First-principles data

DD-r2SCAN predicts that V_{Ga}-Cd_{Ga} in gallium mononitride (overall spin moment 2 μB when the defect charge is +2, 1 μB when it is +1) (remark: the same atoms are lower as another defect; such barriers missed their lab check, and real ones can be far lower) has a Marcus capture barrier (electron capture at charge +2) of 1.72 eV and a Marcus capture barrier (hole capture at charge +1) of 0.01 eV.

HISS predicts that Cr_{i}-In_{Si} in elemental silicon (overall spin moment 4 μB when the defect charge is +1, 5 μB when it is 0) (remark: the carrier changes its orbital on the way; such barriers missed their lab check, and real ones can be far lower) has a Marcus capture barrier (electron capture at charge +1) of 1.95 eV and a Marcus capture barrier (hole capture at charge 0) of 0.29 eV.

DD-r2SCAN predicts that Ag on Al's site in α-Al2O3 [R-3c] (net spin 1 μB at charge -1 and 0 μB at charge -2) (remark: such barriers missed their lab check, and real ones can be far lower) has a Marcus capture barrier (electron capture at charge -1) of 2.38 eV and a Marcus capture barrier (hole capture at charge -2) of 1.49 eV.

HISS predicts that Cd on Ga's site in β-Ga2O3 [C2/m] (on the Ga site with 6 O neighbours at a mean 2.00 Å, net spin 2 μB at charge +1 and 1 μB at charge 0) (remark: such barriers missed their lab check, and real ones can be far lower) has a Marcus capture barrier (electron capture at charge +1) of 1.91 eV.